First-principles data

- MnCo₂Ge (No. 225), Cr dopant on a Mn site (Cr_Mn), doped with 25% chromium: PBEsol lattice parameter a 5.655 Å, average of the 8 shortest interatomic distances from the doping site 2.445 Å, ΔV_atom/V_atom 0.085 %